First-principles data

According to r2SCAN molecular dynamics, the recoil ejection of Si(OH) from the surface of Si(111), with one OH on each top Si atom (single trajectory, recoil energy 7.871 eV, whole Si(OH) group kicked along the outward surface normal, 3 Si–Si bonds to the surface, group's Si atom 2.15 Å below the topmost atom, 1.15 nm² cell, 0 K) has a gain in potential energy (at 8.8 fs) of 0.89 eV, a gain in potential energy (at 19.3 fs) of 2.94 eV, a gain in potential energy (at 31.3 fs) of 4.74 eV, a gain in potential energy (at 47.8 fs) of 5.51 eV, a gain in potential energy (at 67.3 fs) of 5.89 eV and a gain in potential energy (at 88.3 fs) of 6.65 eV.

According to rev-vdW-DF2, the balanced reaction MoO₂Br₂(g) + 3 CH₃CH₂OH(g) ⟶ Mo(s) + 2 H₂O(g) + 2 HBr(g) + 3 CH₃CHO(g) (remark: this method missed its lab check, putting depositions too far uphill) has an electronic reaction energy of 3.28 eV, a reaction free energy with each gas at 1 bar (200 °C) of 0.73 eV, a reaction free energy with each gas at 1 bar (300 °C) of 0.30 eV and a reaction free energy with each gas at 1 bar (400 °C) of -0.14 eV.

At the LAK on r2SCAN geometries level, an O atom (bonded to 4 Zn; to 5 Zn without the defect; 3.43 Å from the defect) at an O vacancy holding one H (charge +1; as H on metal; the missing O was bonded to 4 Zn; nearest metals Zn at 1.9 Å, Zn at 2.0 Å, Zn at 2.0 Å, Zn at 2.8 Å and Zn at 3.1 Å) in amorphous indium zinc oxide with an atomic In:Zn ratio of 1:5 (remark: such values missed their lab check; a learned potential made the glass; the sign means little, as η is near 1) shows a quadrupole coupling C_Q of ¹⁷O of -2.66 MHz.

At the r2SCAN with HSE06 band edges level, a W interstitial defect in boron nitride (F-43m) (best-case growth conditions for incorporation, μ_W = 0 eV with the elemental standard state as zero) (remark: a lower state may be missing; an unsure finite-size correction; not checked against measurements) shows a formation energy with Fermi level at valence band top (charge +4) of 13.83 eV and a formation energy with Fermi level at valence band top (charge +3) of 13.25 eV.

According to B2GP-PLYP-D3(BJ)//ωB97X-D3(BJ), gaseous Mo(MeCp)(NO) (name: (methylcyclopentadienyl)(nitrosyl)molybdenum) (remark: a ground state's spin is unsure; spin-contaminated) has an electronic energy of the singlet relative to the triplet of -0.90 eV and an electronic energy of the quintet relative to the triplet of 0.25 eV.

According to ωB97X-V, the gas-phase oxidative addition of NH₃ to NiCl₂ to form NiH(NH₂)Cl₂ (remark: spin-contaminated; a species has a lower, rearranged form) has a Hirshfeld charge on the Ni in the product of 0.28 e.

According to r2SCAN ΔSCF on r2SCAN+rVV10 geometries, an Al atom (bonded to 3 Cl, and to 3 Rh of the surface) of intact adsorbed AlCl3 on pristine rhodium (111) substrate (θ = 1.01 nm⁻²) (remark: its lab check passed, but had no case like this; its calibration, in a metal, may not carry over; at best metastable, as a reacted form is lower) has a core-level Al 2p3/2 binding energy (from the Fermi level, calibrated to one measured line) of 73.59 eV.

According to r2SCAN+rVV10//rev-vdW-DF2, the reaction HCl* → Cl* + H* on Si-terminated ZrSi2(021) (axes c < a < b) (remark: not checked against measurements) has a reaction energy (each species adsorbed separately) of -2.19 eV.

At the HSE level, a Be substitutional on Al in 2H-aluminum nitride (most stable configuration of each charge state) (remark: not checked against measurements) shows a transition level above the valence band top at a hydrostatic volume change of -1.5% (0/-1) of 0.949 eV, a transition level above the valence band top at a hydrostatic volume change of +1.5% (0/-1) of 1.034 eV, a transition level above the valence band top at -2% biaxial strain in the (001) plane (0/-1) of 1.139 eV, a transition level above the valence band top at +2% biaxial strain in the (001) plane (0/-1) of 0.814 eV, a transition level above the valence band top at -1% strain under uniaxial stress along [100] (0/-1) of 1.024 eV and a transition level above the valence band top at +1% strain under uniaxial stress along [100] (0/-1) of 0.959 eV.

According to PBE0-D3(BJ)//ωB97X-D3(BJ), the gas-phase dissociative electron attachment e⁻ + CrO2I2 → CrOI2⁻ + O (remark: not checked against measurements; the double hybrid and the other functionals disagree) has a thermochemical threshold energy at 0 K of 0.57 eV.

At the HSE06 on r2SCAN geometries level, an O atom (bonded to 1 In, 1 Ga and 1 Zn; 3.27 Å from the defect) at interstitial H (charge -1; as a hydroxyl; nearest metals Ga at 2.5 Å, Zn at 2.7 Å, In at 2.8 Å, In at 3.1 Å and In at 3.1 Å) in InGaZnO₄ in a low-density amorphous state at 4.75 g/cm³ (remark: such values missed their lab check; a learned potential made the glass; metals trap two of the electrons, and in HSE06 such forms are almost never as stable as charge +1; includes a lasting rearrangement of the glass) shows a quadrupole coupling C_Q of ¹⁷O of 6.05 MHz.

At the optB88-vdW//rev-vdW-DF2 level, the reaction Ru(Me-amd)2(CO)2* → Ru(Me-amd)(CO)2* + Me-amd* on Ru(0001) precovered with 5.0 H per nm² (1.59 nm² cell, Me-amd: N,N'-dimethylacetamidinate) (remark: the same calculation in rev-vdW-DF2 missed its lab check on clean surfaces' barriers; the search may have missed a lower arrangement of the layer; DFT didn't follow the whole path; the clean surface's value is doubtful) shows an energy of the transition state less that on the clean surface, both relative to the gas of 0.04 eV.

At the DD-r2SCAN level, a Rh interstitial defect in alpha-aluminum oxide (spin-polarized, total moment 0 μB at charge state -1 and 1 μB at charge state -2) (remark: the same atoms are lower as another defect; such values missed their lab check) shows a vertical photoionization energy (electron release from charge -2) of 3.19 eV and a vertical emission energy if radiative (hole capture at charge -2) of 6.96 eV.

According to r2SCAN-D4//ωB97X-D3(BJ), the gas-phase ion-pair formation e⁻ + HOCH2CH2OH → HOCH2CH2O⁺ (rearranged) + H⁻ + e⁻ (parent molecule: ethylene glycol) (remark: not checked against measurements) has a thermochemical threshold energy at 0 K of 10.07 eV.

According to r2SCAN-D4//ωB97X-D3(BJ), the gas-phase dissociative electron attachment e⁻ + MoCp(CO)2 → Mo(CO)2 + Cp⁻ (remark: not checked against measurements; a ground state's spin is unsure) has a thermochemical threshold energy at 0 K of 2.52 eV.

At the r²SCAN level, a Ga atom (bonded to 4 O; 3.59 Å from the defect) at an O vacancy holding two H (charge +2; as one H on metal and a hydroxyl; the missing O was bonded to 2 In, 1 Ga and 1 Zn; nearest metals Ga at 1.7 Å, In at 2.2 Å, Zn at 2.6 Å, In at 2.7 Å and Ga at 3.7 Å) in amorphous In-Ga-Zn-O (In:Ga:Zn = 1:3:2) (remark: such values missed their lab check; a learned potential made the glass) shows a quadrupole coupling C_Q of ⁷¹Ga of -19.2 MHz and a field-gradient asymmetry η of 0.33.